Q: What does r²SCAN on r²SCAN+rVV10 geometries give for an O atom (bonded to C and Si; one of 3 alike) of intact adsorbed (3-aminopropyl)triethoxysilane on amorphous SiO<sub>2</sub> surface at a coverage of 4.1 F atoms per nm² (adsorbate coverage of 0.69 per nm²) (remark: one small patch, and a learned potential made the glass; the surface is metastable, as it has a lower form)?
A: The Bader charge of O (ground state) is -1.40 e, the Bader charge of O (with the core hole, counting its charge) is -0.79 e, the adsorbate's gain of Bader electrons with the core hole (which overstates the charge transfer) is 0.05 and the range of the initial-state O 1s shifts over the like atoms (highest less lowest) is 0.26 eV.

Task: estimate the r²SCAN on r²SCAN+rVV10 geometries result for a surface O atom (bonded to Zr, and to Ta of the adsorbate; accepting an H bond from O; 0.3 Å above the adsorbate-free surface's top heavy atom) beside the adsorbed product of the step O-H* + Ta(NtBu)(NEt2)3 → O-Ta(NtBu)(NEt2)2* + HNEt2 on hydroxylated monoclinic ZrO2(-111), with 4.5 bridging OH per nm² (coverage 0.75 per nm²) (remark: the product may have lower forms).
Answer: Bader charge of O (ground state) -1.20 e and Bader charge of O (with the core hole, counting its charge) -0.75 e

Q: What does DFT-r2SCAN give for O<sub>i</sub> in W<sub>2</sub>C (P-31m) (lowest-energy site, O coordinated by 4 W and 3 C)?
A: The Bader charge of O is -1.21 e and the Bader volume of O is 8.5 Å³.

Q: What does DFT-r2SCAN give for the La<sub>Al</sub>-Mg<sub>Al</sub> complex in α-Al<sub>2</sub>O<sub>3</sub> (charge state -1)?
A: The Bader charge of O (one atom 1.3 Å from the defect's centre) is -1.54 e, the Bader charge of O (one atom 1.8 Å from the defect's centre) is -1.65 e, the Bader charge of O (one atom 2.1 Å from the defect's centre) is -1.66 e, the Bader charge of Al (one atom 2.4 Å from the defect's centre) is 2.51 e, the Bader charge of O (one atom 2.6 Å from the defect's centre) is -1.67 e and the Bader charge of O (one atom 2.7 Å from the defect's centre, the lower in value of 2 sorts there) is -1.66 e.

Q: What does r²SCAN on r²SCAN+rVV10 geometries give for an O atom (bonded to H and O; donating an H bond to O) of intact adsorbed H2O2 on clean (-111) face of HfO<sub>2</sub> in the monoclinic phase (adsorbate coverage of 0.76 per nm²) (remark: at best metastable, as a reacted form is lower; less sure, as electrons probably drifted into a level that the hole pulls down)?
A: The Bader charge of O (with the core hole, counting its charge) is -0.38 e and the adsorbate's gain of Bader electrons with the core hole (which overstates the charge transfer) is 0.35.

Task: estimate the r²SCAN on r²SCAN+rVV10 geometries result for an O atom (bonded to C; one of 3 alike) of intact adsorbed Cr(CO)6 on clean Mo(110) (adsorbate coverage of 0.89 per nm²).
Answer: Bader charge of O (ground state) -1.14 e and range of the initial-state O 1s shifts over the like atoms (highest less lowest) 0.05 eV

Task: estimate the r²SCAN on r²SCAN+rVV10 geometries result for a surface O atom (bonded to 5 Mg, and to B of the adsorbate; 0.2 Å above the adsorbate-free surface's top heavy atom) beside intact adsorbed BF3 on bare MgO (100) substrate (adsorbate coverage of 0.71 per nm²).
Answer: Bader charge of O (ground state) -1.67 e and Bader charge of O (with the core hole, counting its charge) -0.95 e

Task: estimate the DFT-r2SCAN result for Li on Ga's site next to S on O's site in beta-Ga2O3 (C2/m) (charge +2, on the Ga site with 6 O at 1.94 to 2.07 Å and the O site with 4 Ga at 1.87 to 2.07 Å, atom: O with 1 S at 1.60 Å and 1 Ga at 1.92 Å, 1.6 Å from the defect).
Answer: Bader charge of O (ground state) -1.27 e and change in the Bader charge of O (from the perfect crystal) 0.03 e

Q: What does DFT-r2SCAN give for the Ge<sub>La</sub>-V<sub>La</sub> complex in A-type La<sub>2</sub>O<sub>3</sub> (charge state -2)?
A: The Bader charge of O (one atom 1.3 Å from the defect's centre) is -1.34 e, the Bader charge of O (one atom 1.9 Å from the defect's centre) is -1.34 e, the Bader charge of O (mean over 2 atoms 2.9 Å from the defect's centre) is -1.36 e, the Bader charge of O (mean over 2 atoms 3.1 Å from the defect's centre) is -1.33 e, the Bader charge of La (one atom 3.2 Å from the defect's centre) is 2.09 e and the Bader charge of La (one atom 3.3 Å from the defect's centre) is 2.09 e.

Q: What does DFT-r2SCAN give for the Al<sub>Zr</sub>-Y<sub>Hf</sub> complex in HfZrO<sub>4</sub> (Pc) (polar orthorhombic phase, Hf and Zr in alternate (001) planes, charge -2, atom: O with 1 Al at 1.86 Å, 1 Zr at 2.09 Å and 1 Y at 2.30 Å, 1.9 Å from the defect)?
A: The Bader charge of O (ground state) is -1.45 e and the change in the Bader charge of O (from the perfect crystal) is -0.13 e.

Task: estimate the r²SCAN on r²SCAN+rVV10 geometries result for a surface O atom (bonded to O and 2 Ti; 1.3 Å below the adsorbate-free surface's top heavy atom) beside reacted F2 (split into 2 × F (on Ti)) on surface-hydroxylated anatase TiO<sub>2</sub>(001) (4.7 OH_t/nm²) (adsorbate coverage of 0.78 per nm²) (remark: the real surface's full reconstruction is left out; other products may be lower).
Answer: Bader charge of O (ground state) -0.66 e

Q: What does DFT-r2SCAN give for an added oxygen atom in amorphous W<sub>36</sub>Si<sub>14</sub>N<sub>50</sub> (in one cell, at the most stable site, with nearby atoms Si 1.67, W 2.20, W 2.51, W 2.58 Å away) (remark: a learned potential made the glass)?
A: The Bader charge of O is -1.47 e, the rough partial volume of O is 1.0 Å³ and the largest displacement of a host atom (one of Si) is 1.13 Å.

Q: What does r²SCAN on r²SCAN+rVV10 geometries give for a surface O atom (bonded to H and Ge, and to Ga of the adsorbate; 0.1 Å below the adsorbate-free surface's top heavy atom) beside the adsorbed product of the step O-H* + GaMe3 → O-GaMe2* + CH4 on Ge(100)-(2×1), with one OH and one H on each dimer, and every OH on the same side of the row (coverage 0.78 per nm²) (remark: the product may have lower forms)?
A: The Bader charge of O (ground state) is -1.27 e and the Bader charge of O (with the core hole, counting its charge) is -0.80 e.

Q: What does r²SCAN on r²SCAN+rVV10 geometries give for a surface O atom (bonded to 3 Zn, and to Zr of the adsorbate; 0.1 Å below the adsorbate-free surface's top heavy atom) beside the adsorbed product of the step Zr(NMe2)4 → Zr(NMe2)3* + NMe2* on unfunctionalized (10-10) face of ZnO in the wurtzite structure (adsorbate coverage of 0.75 per nm²) (remark: the product may have lower forms)?
A: The Bader charge of O (ground state) is -1.29 e and the Bader charge of O (with the core hole, counting its charge) is -0.82 e.

Q: What does r²SCAN on r²SCAN+rVV10 geometries give for an O atom (in O2; bonded to O, and to Si of the surface) of reacted O2 (split into O (on N) and O (on Si)) on amorphous Si<sub>3</sub>N<sub>4</sub> surface bearing 4.3 F nm⁻² and 4.3 NH nm⁻² (adsorbate coverage of 0.86 per nm²) (remark: one small patch, and a learned potential made the glass; the surface is metastable, as it has a lower form; other products may be lower; less sure, as electrons probably drifted into a level that the hole pulls down)?
A: The Bader charge of O (with the core hole, counting its charge) is -0.61 e and the adsorbate's gain of Bader electrons with the core hole (which overstates the charge transfer) is 0.54.

Q: What does r²SCAN on r²SCAN+rVV10 geometries give for an O atom (in O3Ru; bonded to Ru, and to 2 Si of the surface) of reacted RuO4 (split into O2Ru (on Ge and Si), O (on Si) and O (on Ge and Si)) on Si<sub>0.5</sub>Ge<sub>0.5</sub>(100) with Si–OH and Ge–H on every dimer, alternating sides along the dimer row (adsorbate coverage of 0.82 per nm²) (remark: one random arrangement of the alloy; other products may be lower)?
A: The Bader charge of O (ground state) is -1.58 e, the Bader charge of O (with the core hole, counting its charge) is -0.98 e and the adsorbate's gain of Bader electrons with the core hole (which overstates the charge transfer) is 0.34.

Task: estimate the DFT-r2SCAN result for the Al<sub>Y</sub>-V<sub>O</sub> complex in bixbyite Y<sub>2</sub>O<sub>3</sub> (charge -2, on the Y site with 6 O at 2.25 to 2.33 Å, atom: O with 1 Al at 1.83 Å and 3 Y at 2.28 to 2.39 Å, 1.8 Å from the defect) (remark: the vacancy's electrons may be shared out unevenly).
Answer: Bader charge of O (ground state) -1.58 e and change in the Bader charge of O (from the perfect crystal) -0.11 e

Q: What does r²SCAN on r²SCAN+rVV10 geometries give for a surface O atom (bonded to In, and to Cl of the adsorbate; 0.8 Å above the adsorbate-free surface's top heavy atom) beside reacted ClF3 (split into ClF2 (on In and O) and F (on In)) on In<sub>2</sub>O<sub>3</sub>(111) (bixbyite, clean surface) (adsorbate coverage of 0.56 per nm²) (remark: other products may be lower)?
A: The Bader charge of O (ground state) is -0.86 e.

Q: What does r²SCAN on r²SCAN+rVV10 geometries give for a surface O atom (bonded to Zn and Ga, and to Ti of the adsorbate; 0.5 Å below the adsorbate-free surface's top heavy atom) beside the adsorbed product of the step O-Ti(NMe2)3* + H2O → O-Ti(NMe2)2(OH)* + HNMe2 (earlier: Ti(NMe2)4 binds at O-H and loses NMe2 as HNMe2) on a-InGaZnO<sub>4</sub> (6.9 OH/nm²) (adsorbate coverage of 0.86 per nm²) (remark: one small patch, and a learned potential made the glass; the surface is metastable, as it has a lower form; the product may have lower forms)?
A: The Bader charge of O (ground state) is -1.24 e and the Bader charge of O (with the core hole, counting its charge) is -0.78 e.